r²SCAN+U run on AlFeBO₄ [Pnma] finished: crystal density = 4.15 g/cm^3, signed distance to the hull of all other phases (positive above) = -10 meV/atom
r²SCAN run on RuTcTi₂ [Fm3̄m] finished: crystal density = 8.40 g/cm^3, signed distance to the hull of all other phases (positive above) = -16 meV/atom, cohesive energy of the solid = 6.18 eV/atom, density of states at the Fermi level = 0.66 per eV per atom